an extra Br atom in amorphous WSi2, in one cell, at the most stable site, with nearby atoms W 2.48, W 2.52, Si 2.81, Si 2.81 Å away by r2SCAN (remark: a most stable site has a host atom moved to another place, and a lower one may have been missed; a learned potential made the glass) -> Bader charge of Br -0.53 e, rough partial volume of Br 19.1 Å³, largest displacement of a host atom (one of Si) 2.32 Å